Computed values

HSE06 run on corundum (aluminum oxide), W interstitial, total magnetization (μB): 0 for q = 0, 1 for q = -1 (remark: a lower electronic state was found; one charge is never the lowest (negative U); such energies were too low in their lab check) finished: E_opt (vertical), electron photoionization to the conduction band from charge -1 = 3.80 eV, Eem for hole capture at q = -1 (vertical, if radiative) = 4.31 eV